[r2SCAN on r2SCAN+rVV10 geometries] clean TiN(100) slab, Cl atom (bonded to W, and to Ti of the surface; one of 4 alike) of intact adsorbed WCl5, coverage 0.86 per nm²: ground-state partial charge on Cl from Bader analysis = -0.61 e, Bader charge of Cl with the core hole (hole charge included) = -0.05 e, gain in QTAIM electron population of the adsorbate due to the core hole (exaggerates the charge transfer) = 0.73
[r2SCAN on r2SCAN+rVV10 geometries] bare a-HfO2, Cl atom (bonded to Hf of the surface) of reacted SiMe3Cl (split into C3H9Si (on O) and Cl (on Hf)), coverage 0.84 per nm² (remark: one small patch, and a learned potential made the glass; other products may be lower): ground-state partial charge on Cl from Bader analysis = -0.67 e, Bader charge of Cl with the core hole (hole charge included) = 0.07 e, gain in QTAIM electron population of the adsorbate due to the core hole (exaggerates the charge transfer) = 0.23
[r2SCAN] RuO2 [P42/mnm, no. 136], Cl hopping between interstitial positions, at rest Cl takes a site of O and pushes that atom out, at the highest saddle for diffusion along [001], Cl next to 5 O and 3 Ru, host O displaced off the lattice sites (remark: run without spin, though r2SCAN would give the crystal moments): QTAIM atomic charge q(Cl) = -0.01 e, V_Bader(Cl) = 12.5 Å³